Formula	Space group	System	Theory	Remark	Result
VNbMo2O10	P4mm	neutral C interstitial, 28-atom cell	HISS	-	net spin moment of the cell 2 μB; largest spin moment on one atom 0.774 μB
ordered CdS0.75Se0.25	P-4m2	neutral Cd-site vacancy (V_Cd) (next to 2 S and 2 Se), 32-atom simulation cell, with respect to the elemental phases	r²SCAN	-	defect formation energy 4.21 eV
Y2SrTe4	Cmcm	-	r²SCAN	-	volume 34.8 Å³/atom
(100)-oriented CoIrCaSi2 surface	I-4m2	7.9 Å thick layer	HSEsol	-	density of states within about 0.2 eV of the Fermi level 0.373 states/eV per atom
dreyerite (VBiO4)	-	Al substitutional on vanadium (Al_V), sublattice concentration 1/6	BEEF-vdW	-	substitution energy 3.62 eV
(0001)-oriented Pt6Y2P surface	R-3m	5.7 Å thick layer	r2SCAN+SOC	doubtful: it includes the strain energy of another functional's geometry	surface energy 1.12 J/m2
(001)-oriented WMg3O6 surface	P21/c	11.3 Å thick layer	HSE06	-	electron affinity 2.22 eV
B1 CdS	-	vanadium substitutional on Cd, 6.25% V-doped	r²SCAN	-	lattice constant a 5.433 Å; mean distance from the doped site to its 6 nearest neighbours 2.605 Å; change in volume per atom -1.122 %
AlGaSe3	R3c	neutral Ga antisite on the Al site (Ga_Al), 30-atom simulation cell, with respect to the elemental phases	r²SCAN	doubtful	defect formation energy 1.12 eV
Al4NiPt3	P4/mmm	-	MACE-MPA-0 (machine-learned potential)	doubtful: it relaxed to a cell whose proportions differ from the given one's by over 8%	bulk modulus 202 GPa
wolframite-type WMgO4	-	Br substitutional on O (Br_O) (next to 1 W), sublattice concentration 1/16	MS0	doubtful: it includes the strain energy of another functional's geometry	substitution energy 5.20 eV
(001)-oriented CdTl2GeSe4 surface	I-42m	10.0 Å thick layer	PBEsol	-	work function 5.18 eV
MoNbCr2N4	P3m1	-	PBEsol+DMFT	-	largest lasting moment of a d shell in the paramagnet 0.743 μB; largest instantaneous moment of a d shell 2.049 μB
NpYH4	P4/mmm	-	PBEsol	-	spin polarisation near the Fermi level 66.26 %; shear modulus (Hill average) 43.13 GPa; Young's modulus (Hill average) 111.0 GPa; largest spin moment on one atom 2.994 μB; energy of mixing from NpH2 and YH2 in the Fm-3m structure -0.385 meV/atom; Poisson's ratio (Hill average) 0.287
SnSr2O4	P42/ncm	Gd substitutional on Sr (Gd_Sr), sublattice concentration 1/8	r²SCAN	doubtful	net spin moment of the cell 7.005 μB; largest spin moment on one atom 6.750 μB
GaNi2La2	P4/mbm	-	LDA	doubtful: it includes the strain energy of another functional's geometry	energy of formation -0.35 eV/atom
La4Rh3	I-43d	neutral Rh interstitial, 28-atom cell, Rh-rich	PBEsol	-	defect formation energy 0.30 eV
InIr4Y5	P4/mmm	-	PET-OMAD-S (machine-learned potential)	-	energy of formation -0.73 eV/atom
Ba3Sr4O7	Immm	Pb substituting for Sr (site 2 of 2), 1 in 8	PET-MAD-S 1.6+D3(BJ) (machine-learned potential)	-	substitution energy 3.66 eV
(100)-oriented CrBaS2 surface	P4/nmm	11.4 Å thick layer	r2SCAN+rVV10	-	work function 3.41 eV
(110)-oriented ReSrO3 surface	C2/m	15.6 Å thick layer	HSEsol+SOC	-	electron affinity 2.39 eV
(010)-oriented AlWO4 surface	Cmmm	13.3 Å thick layer	SCAN+rVV10	doubtful	work function 5.25 eV
ordered PbSn2Se2.5Te0.5	P3m1	Au substitutional on Sn (Au_Sn) (site 2 of 4), sublattice concentration 1/12	r2SCAN+rVV10	-	substitution energy 1.34 eV
LaPd4Sn2	P42/mnm	(001) surface, 6.3 Å film	HSE06	doubtful: it includes the strain energy of another functional's geometry	surface energy 1.24 J/m2